First-principles data

## amorphous SiO2 with 4.1 OH groups/nm², surface Si atom (bonded to 3 O, and to S of the adsorbate; 1.3 Å below the adsorbate-free surface's top heavy atom) beside adsorbed atomic S, coverage 0.69 per nm²
r2SCAN ΔSCF on r2SCAN+rVV10 geometries results
remark: its lab check passed, but had no case like this; one small patch, and a learned potential made the glass; the surface is metastable, as it has a lower form; a bond of the surface opens
core-level Si 2p3/2 binding energy (from the vacuum level of the adsorbate-free surface, calibrated to one measured line): 108.61 eV
core-level Si 2p3/2 binding-energy shift (relative to the substrate's own line): -0.25 eV
initial-state part of the Si 2p3/2 shift (relative to the substrate's own line): -0.05 eV
final-state (screening) part of the Si 2p3/2 shift (relative to the substrate's own line): -0.20 eV

## gas-phase dissociative ionization e⁻ + Mo(NtBu)2Me → Mo(NtBu)Me + NtBu⁺ (rearranged) + 2 e⁻
r2SCAN-D4//ωB97X-D3(BJ) results
remark: not checked against measurements; the double hybrid and the other functionals disagree
thermochemical threshold energy at 0 K: 10.64 eV